Computed values

r²SCAN predicts that Au₂Cu₃NiGa₂ (Amm2) has an energy of formation of -0.1 eV per atom.
PET-OMAD-S (machine-learned potential) gives RbTlAg2Te2 (P-3m1) (P-3m1 order with 62% unlike pairs) an energy of formation of -0.4 eV per atom.
r²SCAN predicts that PtB₂SiO₆ (R-3) has an energy of formation of -1.9 eV per atom.
HSE predicts that SrB2PbO6 (R-3) has an energy of formation of -2.2 eV per atom.